First-principles data

RbCuNiF<sub>6</sub> (space group F-43m) by r2SCAN+U => ρ 4.44 g/cm3, energy above the lowest-energy combination of other phases 62 meV per atom
NaAgWO<sub>4</sub> (space group P4<sub>1</sub>22) by DFT-HSE06 => magnetic moment 0.0 μ_B/atom
Rb2MgSiS4 (space group I-42m), start: r²SCAN by GW (G0W0@r2SCAN) => calculated band gap 5.8 eV
CsMgAs (space group P4/nmm) by DFT-PBE => ρ 3.97 g/cm3, energy above the lowest-energy combination of other phases -131 meV per atom, atomisation energy per atom 2.39 eV atom⁻¹
Zr<sub>3</sub>Zn<sub>2</sub> (space group P4<sub>2</sub>/mnm) by DFT-PBE => magnetic moment 0.0 μ_B/atom
Al(OH)3 (space group R3c), no spin by r2SCAN+U+rVV10 => calculated minimum vertical gap between the valence and conduction bands 6.39 eV
La2MnCo3 (space group R-3m) by DFT-PBE => magnetic moment 0.6 μ_B/atom
Cs<sub>3</sub>ScF<sub>6</sub> (space group R-3c) by DFT-r2SCAN => formation energy -3.5 eV atom⁻¹
Tl2Hg3Se3S (space group Cc) by r2SCAN+rVV10 => magnetic moment 0.0 μ_B/atom
Ca<sub>2</sub>TcAs<sub>2</sub> (space group Ibam) by DFT-r2SCAN => calculated band gap 0.4 eV
RbInSe<sub>2</sub> (space group C2/c) by HSEsol => calculated band gap 2.6 eV
LaFe3Al (space group P4/nmm) by DFT-PBE => calculated band gap 0.0 eV
K3Ag3BiSb (space group R3m) by DFT-r2SCAN => formation energy -0.4 eV atom⁻¹
AgAuCl<sub>2</sub> (space group P4<sub>1</sub>22) by r2SCAN+rVV10 => formation energy -0.5 eV atom⁻¹
Y<sub>6</sub>Se<sub>11</sub> (space group Pm) by DFT-r2SCAN => modulus of rigidity 37 GPa, Young modulus 96 GPa
CaPdSn<sub>2</sub> (space group Cmcm) by DFT-r2SCAN => atomic volume 23 Å^3/atom
Ir<sub>3</sub>As<sub>2</sub>P<sub>4</sub> (space group P2<sub>1</sub>/c) by DFT-r2SCAN => K<sub>0</sub> 194 GPa
BaSr<sub>2</sub>Cu<sub>3</sub>P<sub>3</sub> (space group P-62m) by r2SCAN+rVV10 => ρ 5.15 g/cm3, energy above the lowest-energy combination of other phases 24 meV per atom, atomisation energy per atom 4.16 eV atom⁻¹
CuNi3O4 (space group Pm-3m) by DFT-r2SCAN => K<sub>0</sub> 216 GPa
HfNiAs (space group Pnma) by DFT-r2SCAN => atomic volume 15 Å^3/atom
Cs<sub>2</sub>AuInBr<sub>6</sub> (space group Fm-3m) by r2SCAN+rVV10 => formation energy -1.2 eV atom⁻¹
Gd4CN2Se (space group R-3m) by DFT-r2SCAN => ρ 8.57 g/cm3, atomisation energy per atom 5.95 eV atom⁻¹, electronic density of states at the Fermi level N(E<sub>F</sub>) 0.089 per eV per atom
A-site-ordered perovskite BaLaCo<sub>2</sub>O<sub>6</sub> by DFT-HSE06 => bandgap calculated with the HSE06 hybrid functional 0.00 eV
KTaF<sub>6</sub> (space group R-3m) by r2SCAN0 => atomic volume 15 Å^3/atom